Computed values

At the HSE06 on r²SCAN geometries level, a Zn atom (bonded to 4 O; 2.50 Å from the defect) at interstitial H (charge +1; as a hydroxyl; nearest metals Zn at 2.5 Å, Zn at 2.6 Å, In at 2.7 Å, In at 2.8 Å and Ga at 2.9 Å) in In-Ga-Zn oxide (amorphous, 1:1:2 metal atomic ratio) (remark: such values missed their lab check; a learned potential made the glass; includes a lasting rearrangement of the glass) shows a ⁶⁷Zn C_Q of -21.9 MHz.
According to r²SCAN on r²SCAN+rVV10 geometries, Zr in place of Al at the 180° domain wall on (10-10) in wurtzite AlN (the zigzag inversion boundary IDB*, charge +1, one defect per 185 Å² of wall, wall moving held flat) (remark: not checked against measurements) has a DW migration barrier, defect-free, same wall area of 6.017 eV.